Calculated properties

Formula & Symmetry & System & experiment & Theory & Result \\
\hline
monoclinic ordered GeS0.5Te0.5 & Pm, No. 6 & - & - & mTASK & lowest photon energy hν with α ≥ 10 μm⁻¹ 1.226 eV; reflectance R at λ = 589 nm 36.45 %; absorption index k at 589 nm 0.889; index of refraction at 193 nm 1.629; absorption index k at 193 nm 2.274 \\
La2Se3 & P21/m & - & - & TPSSh & lowest photon energy hν with α ≥ 10 μm⁻¹ 2.719 eV; reflectance R at λ = 589 nm 27.83 %; index of refraction at 589 nm 3.227; absorption index k at 589 nm 0.136; index of refraction at 193 nm 2.049; absorption index k at 193 nm 2.213 \\
Y2C3N6 & C2/m & - & - & mBEEF & lowest photon energy hν with α ≥ 10 μm⁻¹ 4.390 eV; reflectance R at λ = 589 nm 13.63 %; index of refraction at 589 nm 2.171; absorption index k at 589 nm 0.000; index of refraction at 193 nm 2.237; absorption index k at 193 nm 1.416 \\
monoclinic Zn2Cd2S2SeTe & C2, No. 5 & (1,1) superlattice & - & mTASK & lowest photon energy hν with α ≥ 10 μm⁻¹ 3.876 eV; reflectance R at λ = 589 nm 16.21 %; index of refraction at 589 nm 2.348; absorption index k at 589 nm 0.000; index of refraction at 193 nm 2.453; absorption index k at 193 nm 1.297 \\
GeS2 & P42/nmc & - & GeS2 (amorphous): refractive index = 2.2 (at 589 nm) & HSEsol & lowest photon energy hν with α ≥ 10 μm⁻¹ 4.276 eV; reflectance R at λ = 589 nm 18.99 %; index of refraction at 589 nm 2.545; absorption index k at 589 nm 0.000; index of refraction at 193 nm 2.748; absorption index k at 193 nm 2.221 \\
tetragonal SrCaTi2O6 & P4/mmm, No. 123 & (1,1) superlattice & - & vdW-DF-cx & lowest photon energy hν with α ≥ 10 μm⁻¹ 2.626 eV; reflectance R at λ = 589 nm 23.47 %; index of refraction at 589 nm 2.879; absorption index k at 589 nm 0.006; index of refraction at 193 nm 2.111; absorption index k at 193 nm 0.961 \\
ZrCuSiAs-type LaZnAsO & P4/nmm & - & - & DFT-HSE06 & lowest photon energy hν with α ≥ 10 μm⁻¹ 3.068 eV; reflectance R at λ = 589 nm 27.84 %; index of refraction at 589 nm 3.234; absorption index k at 589 nm 0.003; index of refraction at 193 nm 1.643; absorption index k at 193 nm 2.064 \\
tetragonal GaVO4 (gallium orthovanadate) & I-4, No. 82 & - & - & DSH & lowest photon energy hν with α ≥ 10 μm⁻¹ 8.123 eV; reflectance R at λ = 589 nm 4.862 %; index of refraction at 589 nm 1.566; absorption index k at 589 nm 0.000; index of refraction at 193 nm 1.771; absorption index k at 193 nm 0.000 \\
AuO & C2/m & - & - & r2SCAN+D3(BJ) & lowest photon energy hν with α ≥ 10 μm⁻¹ 0.718 eV; reflectance R at λ = 589 nm 37.27 %; index of refraction at 589 nm 3.339; absorption index k at 589 nm 1.570; index of refraction at 193 nm 1.934; absorption index k at 193 nm 1.451 \\
orthorhombic YSeS & Pmmn, No. 59 & (2,2) superlattice & - & DFT-r2SCAN & lowest photon energy hν with α ≥ 10 μm⁻¹ 3.120 eV; reflectance R at λ = 589 nm 24.71 %; index of refraction at 589 nm 2.973; absorption index k at 589 nm 0.092; index of refraction at 193 nm 2.059; absorption index k at 193 nm 1.879 \\
wurtzite-derived Mg2PN3 & - & - & - & DFT-HSE06 & lowest photon energy hν with α ≥ 10 μm⁻¹ 6.405 eV; reflectance R at λ = 589 nm 10.54 %; index of refraction at 589 nm 1.962; absorption index k at 589 nm 0.000; index of refraction at 193 nm 2.569; absorption index k at 193 nm 0.156 \\
Ba2CPNIBr & Cm & 1 + 1 superlattice & - & DFT-HSE06 & lowest photon energy hν with α ≥ 10 μm⁻¹ 3.814 eV; reflectance R at λ = 589 nm 11.86 %; index of refraction at 589 nm 2.050; absorption index k at 589 nm 0.000; index of refraction at 193 nm 1.849; absorption index k at 193 nm 0.860 \\
orthorhombic AlGaSSe2 & Imm2, No. 44 & (1,1) superlattice & - & DFT-PBEsol & lowest photon energy hν with α ≥ 10 μm⁻¹ 3.230 eV; reflectance R at λ = 589 nm 22.16 %; index of refraction at 589 nm 2.770; absorption index k at 589 nm 0.146; index of refraction at 193 nm 1.993; absorption index k at 193 nm 2.223 \\
orthorhombic Sr2SiGeO6 & Pmma, No. 51 & (2,2) superlattice & - & BEEF-vdW & lowest photon energy hν with α ≥ 10 μm⁻¹ 5.107 eV; reflectance R at λ = 589 nm 13.52 %; index of refraction at 589 nm 2.136; absorption index k at 589 nm 0.215; index of refraction at 193 nm 2.409; absorption index k at 193 nm 0.290 \\
rhombohedral K2TaNbO6 & R3m, No. 160 & (1,1) superlattice & KTa0.5Nb0.5O3 (alloy): refractive index = 2.275 (film, at 488 nm) & MS0 & lowest photon energy hν with α ≥ 10 μm⁻¹ 3.854 eV; reflectance R at λ = 589 nm 15.56 %; index of refraction at 589 nm 2.303; absorption index k at 589 nm 0.000; index of refraction at 193 nm 1.068; absorption index k at 193 nm 1.561 \\
SnGeSe4 & P2221 & 2 + 2 superlattice & - & MVS & lowest photon energy hν with α ≥ 10 μm⁻¹ 2.921 eV; reflectance R at λ = 589 nm 20.85 %; index of refraction at 589 nm 2.680; absorption index k at 589 nm 0.000; index of refraction at 193 nm 1.957; absorption index k at 193 nm 1.553 \\
monoclinic InBiV2O8 & P2/c, No. 13 & (2,2) superlattice & - & DFT-HSE06 & lowest photon energy hν with α ≥ 10 μm⁻¹ 3.598 eV; reflectance R at λ = 589 nm 18.07 %; index of refraction at 589 nm 2.479; absorption index k at 589 nm 0.000; index of refraction at 193 nm 2.547; absorption index k at 193 nm 1.129 \\
orthorhombic RbO & Cmce, No. 64 & - & - & mBEEF & lowest photon energy hν with α ≥ 10 μm⁻¹ 3.502 eV; reflectance R at λ = 589 nm 6.242 %; index of refraction at 589 nm 1.666; absorption index k at 589 nm 0.000; index of refraction at 193 nm 1.806; absorption index k at 193 nm 0.261 \\
monoclinic CuHg2BSe2S2 & C2, No. 5 & (1,1) superlattice & - & DFT-r2SCAN & lowest photon energy hν with α ≥ 10 μm⁻¹ 1.639 eV; reflectance R at λ = 589 nm 36.36 %; index of refraction at 589 nm 3.588; absorption index k at 589 nm 1.226; index of refraction at 193 nm 1.979; absorption index k at 193 nm 1.658 \\
ScInN2 & P-421m & 2 + 2 superlattice & - & DFT-HSE06 & lowest photon energy hν with α ≥ 10 μm⁻¹ 3.845 eV; reflectance R at λ = 589 nm 16.34 %; index of refraction at 589 nm 2.357; absorption index k at 589 nm 0.000; index of refraction at 193 nm 2.650; absorption index k at 193 nm 1.450 \\